Calculated properties

Ag8In3Au (space group #160) was studied in HSEsol, where its calculated band gap equals 0.00 eV.